{"formula": "Co8PdS8", "sg": "I4/mmm", "case": "Sn substituting for Co, 1 in 16", "xc": "DFT-HSE06", "remark": "doubtful: the cell isn't fully relaxed", "energy of substitution [eV]": 1.83}
{"formula": "AgCuCdGeSe4", "sg": "I-4, No. 82", "case": "substitutional nickel on the silver site (Ni_Ag), site fraction 1/4", "xc": "r²SCAN+rVV10", "energy of substitution [eV]": 0.38}
{"formula": "MgCo2P2", "sg": "I4/mmm, No. 139", "case": "substitutional palladium on the cobalt site (Pd_Co), site fraction 1/10", "xc": "r²SCAN+rVV10", "energy of substitution [eV]": 0.72}
{"formula": "Mn3Co4Si", "sg": "I4/mmm, No. 139", "case": "substitutional nickel on the manganese site (Ni_Mn) (site 1 of 2), site fraction 1/12", "xc": "MACE-MPA-0 (machine-learned potential)", "energy of substitution [eV]": 0.84}
{"formula": "MoPd12Sn3", "sg": "P4/mmm, No. 123", "case": "substitutional gallium on the tin site (Ga_Sn) (site 1 of 2), site fraction 1/6", "xc": "DFT-PBEsol", "energy of substitution [eV]": 0.02}
{"formula": "low-temperature orthorhombic lanthanum cuprate", "case": "substitutional chlorine on the oxygen site (Cl_O) (6-fold site), site fraction 1/16", "xc": "vdW-DF2", "remark": "doubtful: it includes the strain energy of another functional's geometry", "energy of substitution [eV]": 2.35}
{"formula": "Ta4N5", "sg": "I4/m", "case": "Sb substituting for Ta, 1 in 16", "xc": "DFT-PBEsol", "energy of substitution [eV]": 6.42}
{"formula": "La2PtPdP2", "sg": "P-6m2, No. 187", "case": "substitutional arsenic on the phosphorus site (As_P) (next to 3 Pd), site fraction 1/8", "xc": "DFT-HSE06", "energy of substitution [eV]": 0.13}
{"formula": "Hf2Ge", "sg": "I4/mcm, No. 140", "case": "substitutional ruthenium on the hafnium site (Ru_Hf), site fraction 1/16", "xc": "DFT (LDA)", "remark": "doubtful: it includes the strain energy of another functional's geometry", "energy of substitution [eV]": 1.20}
{"formula": "Ta3NbMoS10", "sg": "Cm, No. 8", "case": "substitutional selenium on the sulfur site (Se_S) (site 7 of 10), site fraction 1/30", "xc": "PET-OMAD-S (machine-learned potential)", "remark": "doubtful: it includes the strain energy of another functional's geometry", "energy of substitution [eV]": 0.45}
{"formula": "Ta4Cr2C3", "sg": "P3m1, No. 156", "case": "substitutional hafnium on the tantalum site (Hf_Ta) (site 4 of 4), site fraction 1/16", "xc": "GAM", "remark": "doubtful: it includes the strain energy of another functional's geometry", "energy of substitution [eV]": 0.39}
{"formula": "CuHg2GaTe4", "sg": "I-42m, No. 121", "case": "substitutional silver on the copper site (Ag_Cu), site fraction 1/4", "xc": "PET-OMat-S (machine-learned potential)", "energy of substitution [eV]": -0.05}
{"formula": "In2Ga2AlN5", "sg": "Cm, No. 8", "case": "substitutional silicon on the nitrogen site (Si_N) (next to 2 Ga and 2 In), site fraction 1/25", "xc": "DFT-r2SCAN", "energy of substitution [eV]": 4.82}
{"formula": "HfFe4Pt", "sg": "F-43m, No. 216", "case": "substitutional vanadium on the hafnium site, site fraction 1/4", "xc": "PET-OMat-S (machine-learned potential)", "energy of substitution [eV]": 1.07}
{"formula": "Al5AsSb4", "sg": "I-4, No. 82", "case": "substitutional bismuth on the antimony site (Bi_Sb), site fraction 1/16", "xc": "MS1", "remark": "doubtful: it includes the strain energy of another functional's geometry", "energy of substitution [eV]": 0.60}
{"formula": "TiNb3B4", "sg": "Pmm2, No. 25", "case": "substitutional sulfur on the boron site (S_B) (site 4 of 4), site fraction 1/16", "xc": "DFT-r2SCAN", "energy of substitution [eV]": 0.56}
{"formula": "GaAl5As3Sb3", "sg": "P3m1, No. 156", "case": "substitutional phosphorus on the arsenic site (P_As) (next to 1 Al and 3 Ga), site fraction 1/12", "xc": "DFT (LDA)", "remark": "doubtful: it includes the strain energy of another functional's geometry", "energy of substitution [eV]": -0.01}
{"formula": "fluorite-type platinum dialuminide", "case": "substitutional gold on the aluminum site (Au_Al), site fraction 1/16", "xc": "MACE-MPA-0 (machine-learned potential)", "energy of substitution [eV]": 1.44}
{"formula": "cesium arsenide (Cs3As)", "sg": "P63cm, No. 185", "case": "substitutional sulfur on the arsenic site (S_As), site fraction 1/6", "xc": "DFT (LDA)", "remark": "doubtful: it includes the strain energy of another functional's geometry", "energy of substitution [eV]": -1.59}
{"formula": "YScAgCu", "sg": "P4mm, No. 99", "case": "substitutional palladium on the copper site (Pd_Cu), site fraction 1/8", "xc": "DFT-PBEsol", "energy of substitution [eV]": -1.28}
{"formula": "PdNi2Si3", "sg": "P4mm, No. 99", "case": "substitutional antimony on the silicon site (Sb_Si) (site 1 of 6), site fraction 1/24", "xc": "MACE-MPA-0 (machine-learned potential)", "energy of substitution [eV]": 1.36}
{"formula": "Ti3TaGa2N2", "sg": "P3m1, No. 156", "case": "substitutional manganese on the titanium site (Mn_Ti) (site 2 of 3), site fraction 1/12", "xc": "r²SCAN+rVV10", "energy of substitution [eV]": 1.88}
{"formula": "1T-vanadium diselenide", "case": "substitutional tin on the vanadium site (Sn_V), site fraction 1/9", "xc": "r²SCAN+D3(BJ)", "remark": "not the ground state; doubtful", "energy of substitution [eV]": 3.14}
{"formula": "Hf4NbS10", "sg": "C2/m, No. 12", "case": "substitutional chlorine on the sulfur site (Cl_S) (site 3 of 5), site fraction 1/30", "xc": "DFT (LDA)", "remark": "doubtful: it includes the strain energy of another functional's geometry", "energy of substitution [eV]": -0.35}
{"formula": "anticotunnite magnesium silicide", "case": "substitutional copper on the magnesium site (Cu_Mg) (12-fold site), site fraction 1/16", "xc": "rev-vdW-DF2", "remark": "doubtful: it includes the strain energy of another functional's geometry", "energy of substitution [eV]": 0.17}
{"formula": "MgLaY", "sg": "I4mm, No. 107", "case": "substitutional calcium on the magnesium site (Ca_Mg), site fraction 1/9", "xc": "DFT-r2SCAN", "energy of substitution [eV]": 0.47}
{"formula": "AuCu2GaTe4", "sg": "I-42m, No. 121", "case": "substitutional cadmium on the gallium site (Cd_Ga), site fraction 1/4", "xc": "MACE-MPA-0 (machine-learned potential)", "energy of substitution [eV]": 0.56}
{"formula": "SrMoN3", "sg": "P1", "case": "Se substituting for N (site 4 of 6), 1 in 18", "xc": "r²SCAN+D3(BJ)-ATM", "energy of substitution [eV]": 0.83}
{"formula": "Zr4CN3", "sg": "P4/mmm, No. 123", "case": "substitutional sulfur on the carbon site (S_C), site fraction 1/4", "xc": "DFT-r2SCAN", "energy of substitution [eV]": 0.47}
{"formula": "CaZr2TeO8", "sg": "Cmmm, No. 65", "case": "substitutional chlorine on the oxygen site (Cl_O) (next to 1 Ca, 1 Te and 1 Zr), site fraction 1/16", "xc": "DFT-HSE06", "energy of substitution [eV]": 3.21}
{"formula": "Nb3S4", "sg": "P63/m, No. 176", "case": "substitutional nickel on the niobium site (Ni_Nb), site fraction 1/12", "xc": "DFT-r2SCAN", "energy of substitution [eV]": 2.12}
{"formula": "Ni8Ge", "sg": "I4/mmm, No. 139", "case": "substitutional copper on the nickel site (Cu_Ni) (next to 1 Ge and 11 Ni), site fraction 1/24", "xc": "r²SCAN+rVV10", "remark": "doubtful: it includes the strain energy of another functional's geometry", "energy of substitution [eV]": 0.25}